DFT results

r2SCAN+rVV10 predicts that SnGe2O5 (P-1) has a formation energy per atom of -1.68 eV per atom.
r2SCAN+rVV10 gives GaCrMoTe4 (P3m1) a ρ of 6.66 g/cm3, a signed distance to the hull of all other phases (positive above) of 64 meV atom⁻¹, a crystal binding energy relative to isolated atoms of 3.58 eV per atom and a density of states at the Fermi energy of 0.22 per eV per atom.